Calculated properties

ordered Sc0.5In0.5N (P4/mmm) / DFT (LDA) / calculated smallest direct gap: 0.940 eV
ordered Sc0.5In0.25Ga0.25N (P21/m), (010) slab, 4.7 Å film / DFT (PBEsol) (remark: doubtful: the gap is so narrow that the bands may be crossed or inverted) / calculated smallest direct gap: 0.181 eV